m-hafnia, W-for-Hf substitution, total spin moment of 2 μB in the -2 charge state and 1 μB in the -3 charge state, with a metastable structure in the -3 charge state / DD-r2SCAN (remark: one charge is never the lowest (negative U); the same atoms are lower as another defect) / generalized coordinate change ΔQ, charge states -2/-3: 3.83 amu^½ Å / maximum atomic displacement between charge states -2 and -3: 0.24 angstrom
4H-silicon carbide (P63mc, no. 186), B interstitial, net magnetization 1 μB (q = +2), 0 μB (q = +1) / DD-r2SCAN / generalized coordinate change ΔQ, charge states +2/+1: 1.03 amu^½ Å / maximum atomic displacement between charge states +2 and +1: 0.18 angstrom
gallium(III) nitride (GaN), Ge-for-N substitution, total spin moment of 1 μB in the +4 charge state and 2 μB in the +3 charge state, with a metastable structure in the +4 charge state / r²SCAN (remark: it has rearranged away from the named sites; one charge is never the lowest (negative U); the same atoms are lower as another defect; the spin is unsure; one charge would lose its carrier to a band) / generalized coordinate change ΔQ, charge states +4/+3: 6.91 amu^½ Å / maximum atomic displacement between charge states +4 and +3: 0.69 angstrom
zinc-blende Si0.5Ge0.5, N-for-Si substitution, ordered-alloy cell, N↑ − N↓ equivalent to 0 μB with defect charge +1 and 1 μB with defect charge 0 / DD-r2SCAN / generalized coordinate change ΔQ, charge states +1/0: 0.68 amu^½ Å / maximum atomic displacement between charge states +1 and 0: 0.02 angstrom
β-silicon nitride, As-for-N substitution, N site, CN = 3 (Si), d_avg = 1.74 Å, M = 0 μB (q = -2), 1 μB (q = -3) / r²SCAN (remark: it has rearranged away from the named sites; one charge is never the lowest (negative U)) / generalized coordinate change ΔQ, charge states -2/-3: 5.15 amu^½ Å / maximum atomic displacement between charge states -2 and -3: 0.43 angstrom
silicon (Si), substitutional Nb, net magnetization 1 μB (q = 0), 2 μB (q = -1) / DD-r2SCAN / generalized coordinate change ΔQ, charge states 0/-1: 0.62 amu^½ Å / maximum atomic displacement between charge states 0 and -1: 0.02 angstrom
monoclinic ZrO2 (P21/c), S on O's site, on the O site with 3 Zr neighbours at a mean 2.09 Å, net spin 0 μB at charge +4 and 1 μB at charge +3 / r²SCAN (remark: it has rearranged away from the named sites; one charge is never the lowest (negative U)) / generalized coordinate change ΔQ, charge states +4/+3: 4.97 amu^½ Å / maximum atomic displacement between charge states +4 and +3: 0.62 angstrom
indium(III) phosphide (InP), Ir-for-In substitution, net magnetization 1 μB (q = +1), 2 μB (q = 0) / DD-r2SCAN (remark: the spin is unsure) / generalized coordinate change ΔQ, charge states +1/0: 2.44 amu^½ Å / maximum atomic displacement between charge states +1 and 0: 0.11 angstrom